Computed values

RuSi2 (Fm-3m) was studied in GGA-PBEsol, where its mean atomic volume equals 14.9 Å³/atom.
trigonal Cu2InAlO4 (No. 164) was studied in DFT-LDA (remark: doubtful), where its orientationally averaged effective hole mass (harmonic average) equals 1.111 m_e.
Within PET-MAD-S 1.6 (machine-learned potential), Y2In5N7 (R-3m) is found to have an elastic stiffness coefficient c44 of 83.00 GPa, a Poisson's ratio ν_H in the Hill approximation of 0.262, a longitudinal wave speed c_L in a polycrystal of 6.243 km s⁻¹, a transverse acoustic velocity v_T in polycrystalline form of 3.543 km s⁻¹ and an elastic-constant Debye temperature T_D of 497.7 K.
A 2D form of TiTaS2Te2 (ε_biax = +2% in plane) was studied in r²SCAN, where its DOS near E_F (about ±0.2 eV) equals 0.551 states/eV per atom.